When the band of the skeletal bend at C bonded to three C and Hf (3 modes per cell) at the reacting site after the step O-H* + Hf(MeCp)2Me(OMe) → O-Hf(MeCp)2(OMe)* + CH4 on (101) surface of α-cristobalite SiO₂ with 4.9 Q³ silanols/nm² (cell area 1.6 nm²) is calculated with PBEsol (remark: not checked against measurements; another conformer than in r2SCAN+rVV10; the product may have lower forms; rough, from few k-points), the total in-plane IR intensity per cell (both components added) is 8.6 km/mol.